First-principles data

hexagonal CaBi4Si3O13 in P6_3 by DFT (r2SCAN) -> electron density of states mass 4.6 m_e, effective density of conduction states at 300 K 2.5e+20 per cm³, distance to the next conduction band 0.00 eV, hole mass 2.3 m_e, hole density of states mass 7.0 m_e, effective density of valence states at 300 K 4.7e+20 per cm³
monoclinic TlBiW2O8 in C2/c by DFT (r2SCAN) -> electron density of states mass 1.9 m_e, effective density of conduction states at 300 K 6.4e+19 per cm³, distance to the next conduction band 0.23 eV, hole mass 1.4 m_e, hole density of states mass 2.6 m_e, effective density of valence states at 300 K 1.1e+20 per cm³
rhombohedral K5HF4 in R-3m by DFT (r2SCAN) -> electron density of states mass 0.56 m_e, effective density of conduction states at 300 K 1e+19 per cm³, distance to the next conduction band 0.56 eV, hole mass 4.5 m_e, hole density of states mass 6.7 m_e, effective density of valence states at 300 K 4.3e+20 per cm³
tetragonal FeMoSbO6 in P4_2nm by r2SCAN+U -> electron density of states mass 15 m_e, effective density of conduction states at 300 K 1.5e+21 per cm³, distance to the next conduction band of its spin 0.00 eV, hole mass 22 m_e, hole density of states mass 22 m_e, effective density of valence states at 300 K 2.5e+21 per cm³
rhombohedral PaCmO4 in R-3m by DFT (r2SCAN) -> electron density of states mass 7.7 m_e, effective density of conduction states at 300 K 5.4e+20 per cm³, distance to the next conduction band of its spin 0.00 eV, hole mass 11 m_e, hole density of states mass 12 m_e, effective density of valence states at 300 K 1e+21 per cm³
Ba6ZnMn2Cl6F12 in P-3 by r2SCAN+U -> electron density of states mass 0.60 m_e, effective density of conduction states at 300 K 1.2e+19 per cm³, distance to the next conduction band of its spin 1.42 eV, distance to the conduction bottom of the other spin 0.09 eV, hole mass 23 m_e, hole density of states mass 13 m_e
rhombohedral Ca2MnI6 in R-3 by r2SCAN+U+rVV10 -> electron density of states mass 5.1 m_e, effective density of conduction states at 300 K 2.9e+20 per cm³, distance to the next conduction band of its spin 0.00 eV, hole mass 13 m_e, hole density of states mass 17 m_e, effective density of valence states at 300 K 1.8e+21 per cm³
CuAu-ordered CuInTe2 in P-4m2 by r2SCAN+rVV10 -> electron density of states mass 0.12 m_e, effective density of conduction states at 300 K 1.1e+18 per cm³, distance to the next conduction band 1.43 eV, hole mass 0.55 m_e, hole density of states mass 1.3 m_e, effective density of valence states at 300 K 3.6e+19 per cm³; vs experiment: CuInTe2 (chalcopyrite, I-42d): hole mass 0.158 m_e (split-off, optical)
rhombohedral LiSbS2 in R-3 by DFT (r2SCAN) -> electron density of states mass 1.4 m_e, effective density of conduction states at 300 K 4.3e+19 per cm³, distance to the next conduction band 0.46 eV, hole mass 1.0 m_e, hole density of states mass 1.5 m_e, effective density of valence states at 300 K 4.4e+19 per cm³
monoclinic C5H3ClCuN2O2 in Pc by r2SCAN+rVV10 -> electron density of states mass 18 m_e, effective density of conduction states at 300 K 2e+21 per cm³, distance to the next conduction band of its spin 0.01 eV, hole mass 30 m_e, hole mass within layers 21 m_e, hole density of states mass 14 m_e
C14H10N6 in P-1 by r2SCAN+rVV10 -> electron density of states mass 10 m_e, effective density of conduction states at 300 K 8.2e+20 per cm³, distance to the next conduction band 0.00 eV, hole mass 4.5 m_e, hole density of states mass 8.3 m_e, effective density of valence states at 300 K 6e+20 per cm³
triclinic C8H5FeNO2S in P-1 by r2SCAN+rVV10 -> electron density of states mass 12 m_e, effective density of conduction states at 300 K 1.1e+21 per cm³, distance to the next conduction band 0.00 eV, hole mass 23 m_e, hole density of states mass 12 m_e, effective density of valence states at 300 K 1.1e+21 per cm³
tetragonal Fr2RbHg2F7 in I4/mmm by DFT (r2SCAN) -> electron density of states mass 0.47 m_e, effective density of conduction states at 300 K 8.1e+18 per cm³, distance to the next conduction band 1.28 eV, hole mass 1.8 m_e, hole density of states mass 12 m_e, effective density of valence states at 300 K 9.9e+20 per cm³
orthorhombic BaH2Cl4 in Fddd by r2SCAN+rVV10 -> electron density of states mass 1.3 m_e, effective density of conduction states at 300 K 3.7e+19 per cm³, distance to the next conduction band 0.00 eV, hole mass 3.4 m_e, hole density of states mass 4.1 m_e, effective density of valence states at 300 K 2e+20 per cm³
tetragonal MgTiO3 in I4/mcm by DFT (r2SCAN) -> electron density of states mass 3.1 m_e, effective density of conduction states at 300 K 1.4e+20 per cm³, distance to the next conduction band 0.10 eV, hole mass 0.90 m_e, hole density of states mass 5.2 m_e, effective density of valence states at 300 K 3e+20 per cm³
monoclinic Ti2NiPdSn2 in Pm by DFT (r2SCAN) -> electron density of states mass 0.93 m_e, effective density of conduction states at 300 K 2.2e+19 per cm³, distance to the next conduction band 0.16 eV, hole mass 1.8 m_e, hole density of states mass 2.9 m_e, effective density of valence states at 300 K 1.2e+20 per cm³
monoclinic BaCuBS3 in C2/m by DFT (r2SCAN) -> electron density of states mass 1.6 m_e, effective density of conduction states at 300 K 5.2e+19 per cm³, distance to the next conduction band 1.01 eV, hole mass 0.88 m_e, hole density of states mass 2.0 m_e, effective density of valence states at 300 K 6.9e+19 per cm³
tetragonal KLaSe4 in P4/nbm by r2SCAN+rVV10 -> electron density of states mass 2.5 m_e, effective density of conduction states at 300 K 1e+20 per cm³, distance to the next conduction band 0.21 eV, hole mass 0.60 m_e, hole density of states mass 1.2 m_e, effective density of valence states at 300 K 3.1e+19 per cm³
orthorhombic HgZn2S3 in Fdd2 by DFT (r2SCAN) -> electron density of states mass 0.16 m_e, effective density of conduction states at 300 K 1.6e+18 per cm³, distance to the next conduction band 1.35 eV, hole mass 0.82 m_e, hole density of states mass 1.6 m_e, effective density of valence states at 300 K 5.1e+19 per cm³
monoclinic LaGeN2 in C2/c by DFT (r2SCAN) -> electron density of states mass 0.59 m_e, effective density of conduction states at 300 K 1.1e+19 per cm³, distance to the next conduction band 0.39 eV, hole mass 1.8 m_e, hole density of states mass 2.0 m_e, effective density of valence states at 300 K 7.2e+19 per cm³
MgGe2O5 in C2/c by DFT (r2SCAN) -> electron density of states mass 0.32 m_e, effective density of conduction states at 300 K 4.6e+18 per cm³, distance to the next conduction band 2.99 eV, hole mass 3.1 m_e, hole density of states mass 5.5 m_e, effective density of valence states at 300 K 3.2e+20 per cm³
tetragonal Tl3Mg2F7 in I4/mmm by DFT (r2SCAN) -> electron density of states mass 2.2 m_e, effective density of conduction states at 300 K 8.4e+19 per cm³, distance to the next conduction band 0.03 eV, hole mass 1.5 m_e, hole density of states mass 4.0 m_e, effective density of valence states at 300 K 2e+20 per cm³
monoclinic Tl2OsO2F4 in C2/m by DFT (r2SCAN) -> electron density of states mass 2.7 m_e, effective density of conduction states at 300 K 1.1e+20 per cm³, distance to the next conduction band 0.24 eV, hole mass 12 m_e, hole density of states mass 17 m_e, effective density of valence states at 300 K 1.8e+21 per cm³
monoclinic (C6H8N4)Cl2 in C2/m by r2SCAN+rVV10 -> electron density of states mass 2.3 m_e, effective density of conduction states at 300 K 9e+19 per cm³, distance to the next conduction band 2.49 eV, hole mass 5.8 m_e, hole density of states mass 11 m_e, effective density of valence states at 300 K 9.1e+20 per cm³